crystal & symmetry & theory & AgInSe$_2$O$_8$–AgInS$_2$O$_8$ mixing energy (C2/m endmembers as reference) [meV/atom] \\
\hline
AgInO$_{8}$SSe & Cm & HSE06 & 3.743 \\